First-principles data

crystal & symmetry & case & method & result \\
\hline
beta-silicon nitride & P6$_{3}$/m & S$_{\mathrm{N}}$ center (site 1 of 2), 1 in 16 & DFT-PBE & net spin magnetisation per cell 0.999 Bohr magnetons; maximum local spin moment 0.095 Bohr magnetons \\
LaNiBN & P4/nmm & Al$_{\mathrm{Ni}}$ center, 1 in 8 & PET-OMat-S (machine-learned potential) & substitution energy 0.37 eV \\